DFT results

Formula; Symmetry; Case; Functional; Remark; Result
gas-phase dissociative electron attachment e⁻ + ZrCpMe2 → ZrCpMe⁻ + CH3; -; -; PBE0-D3(BJ)//ωB97X-D3(BJ); "not checked against measurements; a ground state's spin is unsure"; thermochemical threshold energy at 0 K 2.35 eV
amorphous InGaZnO4; -; "In atom (bonded to 4 O; to 5 O without the defect; 2.97 Å from the defect) at interstitial H (charge +1; as a hydroxyl; nearest metals Zn at 2.2 Å, Zn at 2.4 Å, Zn at 2.7 Å, In at 2.7 Å and In at 2.9 Å)"; DFT (r2SCAN); "such values missed their lab check, which had only other elements; a learned potential made the glass; the sign means little, as η is near 1"; "quadrupole coupling C_Q of ¹¹⁵In 50 MHz; field-gradient asymmetry η 0.93"
NiSi; #62; In_Ni defect; DFT-PBEsol; not checked against measurements; "formation energy relative to that of In's most stable site (extreme Ni-rich limit, where a native defect costs no energy) 3.93 eV; formation energy relative to that of In's most stable site (extreme Si-rich limit, where a native defect costs no energy) 0.00 eV; formation energy relative to that of In's most stable site (chemical potentials midway between their two extremes) 1.87 eV"
Ru; #225; Sb substituting for Ru at the (111) coherent twin boundary; DFT (r2SCAN); "not checked against measurements; the reference site may not be converged"; "segregation energy (on the site nearest the fault plane, negative if bound) 0.414 eV; segregation energy (on the lowest site near the fault, negative if bound) -0.014 eV"
HfO₂/SiO₂ on s-Si₀.₇₅Ge₀.₂₅(001) (pseudomorphic to Si); -; "Si atom (bonded to 1 H at 1.47 Å, 2 Ge at 2.36 Å and 1 Si at 2.40 Å; 0.6 Å into the Si0.75Ge0.25 from the Si0.75Ge0.25/SiO2 interface at the channel's lower face) in a stack"; PBEsol ΔSCF on HSE06 geometries; "atoms' shifts narrowly missed their lab check; one small model of the interface; the alloy is an ordered stand-in; the frozen core made Si's shifts 12% too large in test molecules"; "core-level Si 2p binding-energy shift (relative to the mean line inside the Si0.75Ge0.25) -0.03 eV; initial-state part of the Si 2p shift (relative to the mean line inside the Si0.75Ge0.25) -0.21 eV; final-state (screening) part of the Si 2p shift (relative to the mean line inside the Si0.75Ge0.25) 0.18 eV"
C; Fd-3m; O on C's site next to interstitial C, in its lowest form at each charge; DD-r²SCAN; -; "relaxation volume (charge 0) 9.8 Å³; slope of the formation energy with tensile biaxial strain in the (001) plane (charge 0, minimum over orientations) -511 meV/%; slope of the formation energy with tensile biaxial strain in the (001) plane (charge 0, maximum over orientations) -509 meV/%; slope of the formation energy with tensile strain under uniaxial stress along [110] (charge 0, minimum over orientations) -462 meV/%; slope of the formation energy with tensile strain under uniaxial stress along [110] (charge 0, maximum over orientations) -44 meV/%"
alpha-quartz SiO₂; #154; C_O–P_Si complex, charge 0, spin 1/2, about C1 symmetry, nucleus: O with 1 P at 1.58 Å and 1 Si at 1.65 Å, 2.64 Å from the atom with the most spin; DD-PBE0 on HSE06 geometries; -; "isotropic ¹⁷O hyperfine coupling a -8.09 MHz; axial ¹⁷O hyperfine coupling b (A∥ = a + 2b) -5.18 MHz; quadrupole coupling eQVzz/h of ¹⁷O -7.14 MHz; net spin on the atom (in its Voronoi cell) 0.026 electrons"
B-Y co-doped wurtzite AlN with 8.33% B and 8.33% Y on the cation sites; -; unstressed, disorder represented by a single Al₄₀B₄Y₄N₄₈ quasirandom cell; DFT (LDA); not checked against measurements; "lattice constant a 3.111 Å; lattice constant c 4.921 Å"
SiO* → O* + Si* on Al-terminated RuAl(100); -; -; optB88-vdW//rev-vdW-DF2; not checked against measurements; reaction energy (each species adsorbed separately) 0.09 eV
gas-phase electron-impact dissociative ionization e + FeOBr₂ → FeBr₂⁺ + O + 2e; -; -; ωB97M-V//ωB97X-D3(BJ); "not checked against measurements; the double hybrid and the other functionals disagree"; thermochemical threshold energy at 0 K 11.90 eV
gaseous InMe(hfac); -; name: (hexafluoroacetylacetonato)(methyl)indium; r²SCAN-D4//ωB97X-D3(BJ); not checked against measurements; "vertical ionization energy 7.84 eV; adiabatic ionization energy 6.77 eV; vertical electron affinity 1.60 eV; adiabatic electron affinity 2.19 eV; anion vertical detachment energy 2.74 eV"
amorphous Ta2O5 with 4.7 OH per nm²; -; "tricarbonyl(trimethylenemethane)ruthenium adsorbed on a full inhibitor layer of ethanol (bound by EtOH + OH* → C2H5O* + H2O; 4.7 per nm²), less one molecule per cell,, 1.27 nm² cell"; transition-state theory on HSE06-D3(BJ)//r²SCAN+rVV10; "not checked against measurements; one patch of a glass that a learned potential made; the slab has a lower form; with estimated vibrations"; "Arrhenius activation energy of molecular desorption (250 °C) 0.60 eV; log10 of the rate constant of molecular desorption in s⁻¹ (150 °C) 10.4; log10 of the rate constant of molecular desorption in s⁻¹ (250 °C) 11.8; log10 of the rate constant of molecular desorption in s⁻¹ (350 °C) 12.7"
polar orthorhombic (Pca21) ZrO2 with Si on 6.25% of the cation sites; -; clamped to the polar phase's (001) plane at -2% biaxial strain, in its own lowest orientation, one quasi-random Zr30Si2O64 cell; DFT (r2SCAN); not checked against measurements; "shortest edge of the pseudocubic cell 4.958 Å; middle edge of the pseudocubic cell 5.129 Å; longest edge of the pseudocubic cell 5.222 Å"
bare TiN(100); -; "surface N atom (bonded to 5 Ti, and to Ga of the adsorbate; level with the adsorbate-free surface's top heavy atom) beside intact adsorbed GaMe3, coverage 0.86 per nm²"; RPBE ΔSCF on r²SCAN+rVV10 geometries; its lab check passed, but had no case like this; "core-level N 1s binding energy (from the Fermi level, calibrated to one measured line) 397.17 eV; core-level N 1s binding-energy shift (relative to the substrate's own line) -0.05 eV"
the reaction CH3CH2CH2C* → CH3CH2CHC* + H* on Al/Ni-terminated NiAl(110); -; -; harmonic transition-state theory on RPBE//rev-vdW-DF2; -; "log10 of the forward rate constant in s⁻¹ (200 °C) 4.5; log10 of the forward rate constant in s⁻¹ (300 °C) 6.1; log10 of the forward rate constant in s⁻¹ (400 °C) 7.1; log10 of the backward rate constant in s⁻¹ (300 °C, per site at unit coverages) 7.7"
CH₂N(ads) → CH₂(ads) + N(ads) on Al-terminated γ-TiAl(110); -; -; harmonic transition-state theory on rev-vdW-DF2; this method missed its lab check on barriers; "log10 of the forward rate constant in s⁻¹ (200 °C) 0.6; log10 of the forward rate constant in s⁻¹ (300 °C) 2.8; log10 of the forward rate constant in s⁻¹ (400 °C) 4.3; log10 of the backward rate constant in s⁻¹ (300 °C, per site at unit coverages) -7.2"
CaPb3; Pm-3m; -; RPBE + Boltzmann transport with electron-phonon scattering; "the same calculation in r2SCAN missed its lab check on Hall coefficients for a constant mean free path; the lattice has imaginary phonons at 295 K in one or more functionals; may not be converged; the phonons aren't converged"; "ordinary weak-field Hall coefficient at 295 K (negative if electron-like) -8.41 ×10⁻¹⁰ m³/C; phonon-limited Hall mobility at 295 K 29 cm²/(V s)"
atomic S adsorbed on β-Si₃N₄(0001) with 6.0 NH₂ and 6.0 NH per nm²; -; areal density of adsorbates: 0.67 nm⁻²; HSE06-D3//r²SCAN+rVV10; "not checked against measurements; at best metastable, as a reacted form is lower in r2SCAN+rVV10"; adsorption energy (negative if bound) -2.02 eV
the aqueous reaction HCl + Si(OH)3(OSi(OH)3) → SiCl(OH)3 + Si(OH)4; -; undissociated molecules at 1 mol/L in pure water, no explicit solvent; ωB97M-V/C-PCM//B3LYP-D4; checked against only a few measurements; Gibbs energy of reaction at 25 °C 16.2 kJ/mol
beta-SiC; -; Pb_C defect, neutral charge state; PBEsol (partly with r²SCAN force constants) + T-matrix; not checked against measurements; resonant phonon-scattering frequency 2.8 THz
wurtzite ZnO; -; Mn_Zn defect, charge +1, spin 2, about Cs symmetry, nucleus: Zn with 4 O at 1.96 to 2.02 Å, 3.27 Å from the atom with the most spin, mean of 2 alike; DD-PBE0 on HSE06 geometries; -; "quadrupole coupling eQVzz/h of ⁶⁷Zn 7.91 MHz; net spin on the atom (in its Voronoi cell) 0.003 electrons"
ligand exchange between [VO₂(OH)₂]⁻ and C₂H₅NO₂ yielding [VO₂(C₂H₄NO₂)(OH)]⁻ and H₂O in aqueous solution; -; ligand, in any protonation state: glycinate; PBE0-D3(BJ)/SMD//B3LYP-D4 with 12 explicit outer waters; not checked against measurements, and ωB97M-V/SMD's mean absolute error on binding constants is 1.8 log units; log10 of the equilibrium constant at 25 °C -3.2
molybdenum-electrode stack, Mo(110)/a-Al₂O₃/Mo(110), with one oxygen vacancy; -; at interface 2, 2.5 Å away from the last atomic plane of the electrode, bonded to 2×Al and 1×Mo, 8.9×10¹³ cm⁻²; DFT-PBEsol; one site in one model; number of Bader electrons that the electrode gains from the defect 0.35
rutile TiO2 with 2 Al for Ti and 1 O vacancy in 16 formula units; -; lowest arrangement found, (101) film at +1% biaxial strain, space group P1, the ideal rutile cell's axes; DFT-PBEsol; "not checked against measurements; the rutile cell can't hold a distortion that may lower it; for one orientation of the dopants; undoped rutile TiO2 comes out much too soft; includes local shifts around the defects"; "mean polar displacement of Ti along a 0.028 Å; mean polar displacement of Ti along b 0.031 Å; mean polar displacement of Ti along c 0.049 Å"
amorphous multicomponent oxide with In, Ga and Zn cations in a mole ratio of 5:1:3; -; "In atom (neighbours O at 2.14, 2.20, 2.21, 2.29 and 2.34 Å; H at 1.81 Å; nearest metal Zn at 2.96 Å; 1.81 Å from the defect) at interstitial H (charge -1; as H on metal; nearest metals In at 1.8 Å, In at 2.3 Å, In at 2.4 Å, Zn at 2.7 Å and In at 3.4 Å)"; DFT (r2SCAN); "such values missed their lab check, which had only other elements; a learned potential made the glass; usually not the lowest form at this charge; includes a lasting rearrangement of the glass; the sign means little, as η is near 1"; "quadrupole coupling C_Q of ¹¹⁵In 205 MHz; field-gradient asymmetry η 0.92"
F at the Mo Σ3 (111) symmetric tilt GB with [1-10] tilt axis (bcc); -; one segregated atom for every 0.69 nm² of boundary; DFT-PBEsol; only its sign in r2SCAN was checked against measurements; Rice-Wang change in the work of separation per solute atom (negative if embrittling) (solute left where the cleavage finds it) -3.12 eV
hydroxylated α-Al₂O₃(0001) surface with 15.3 bridging OH groups per nm²; -; "surface O atom (bonded to 2 Al, and to Al of the adsorbate; accepting an H bond from O; level with the adsorbate-free surface's top heavy atom) beside the adsorbed product of the step O-AlMe2* + O3 → O-AlMe(CH2-OOOH)* (earlier: AlMe3 monomer binds at O-H and loses Me as CH4), adsorbed at an areal density of 0.73/nm²"; HSE06 ΔSCF on r²SCAN+rVV10 geometries; "its lab check passed, but had no case like this; the product may have lower forms"; "core-level O 1s binding energy (from the vacuum level of the adsorbate-free surface, calibrated to one measured line) 533.85 eV; core-level O 1s binding-energy shift (relative to the substrate's own line) -0.31 eV"
gaseous Si(SiH3)F; -; name: fluoro(silyl)silicon; binary-encounter-Bethe (BEB) theory on Hartree-Fock orbitals with an ωB97M-V threshold; not checked against measurements; "total electron-impact ionization cross section at 10 eV 0.400 Å²; total electron-impact ionization cross section at 12 eV 0.937 Å²; total electron-impact ionization cross section at 15 eV 1.99 Å²; total electron-impact ionization cross section at 20 eV 3.95 Å²; total electron-impact ionization cross section at 30 eV 6.65 Å²; total electron-impact ionization cross section at 50 eV 8.42 Å²"
SiGe (F-43m) with Al on 1.56% of the Si sites (3.7×10²⁰ cm⁻³); -; ordered alloy, periodic array of neutral dopants, at the undoped r2SCAN lattice, no spin-orbit coupling; LAK on r²SCAN geometries; not checked against measurements; Fermi level below the valence band edge (undoped host with as many holes in jellium) 0.187 eV
gas-phase dissociation PO(OMe)2⁺ → P(OMe)2 + O⁺; -; -; ωB97M-V//ωB97X-D3(BJ); not checked against measurements; dissociation energy at 0 K 11.87 eV
TiN/Ga₀.₆₇Sc₀.₃₃N/TiN stack in short circuit ((0001)-oriented wurtzite film, Ti-terminated (111) electrodes); -; monodomain film with 8 cation planes, chemically ordered with the minority cation in zigzag chains, lattice mismatch taken up by straining the rocksalt TiN; HSE06 band edges on the r²SCAN+rVV10 line-up; "this method missed its lab check; an interface reacted"; "electron barrier (interface that the polarization points away from) 1.68 eV; electron barrier (interface that the polarization points toward) 0.95 eV; hole barrier (interface that the polarization points away from) 2.60 eV; hole barrier (interface that the polarization points toward) 3.33 eV"
Ag₂ScAl; #225; -; RPBE; not checked against measurements; "electron-phonon coupling constant λ 0.347; transport electron-phonon coupling constant λ_tr 0.374; logarithmic average phonon energy ω_log 10.9 meV"